DFT results

At the r2SCAN meta-GGA level, TaIrSi (P21/m) shows an a-axis lattice constant of 6.389 Å, a lattice parameter b of 3.793 Å and a c-axis lattice parameter of 10.94 Å.
According to r2SCAN meta-GGA, Pd_Mo in CGa₂Mo₂ (P6₃/mmc) (1 in every 16 substituted) has an a-axis lattice constant of 3.040 Å, a c-axis lattice parameter of 18.04 Å, an avg. dopant–NN distance (3 neighbors) of 2.420 Å and a change in average atomic volume of 0.153 %.